formula, symmetry, case, theory, DOS within ~0.2 eV of E_F [states/eV per atom]
Ag5Se2S(1 0 0) surface, "Imm2, #44", film thickness 10.9 Å, LDA, 0.499